At the r²SCAN+D3(BJ)-ATM level, MgY2 (space group Cmcm, no. 63) shows a theoretical energy gap of 0.00 eV.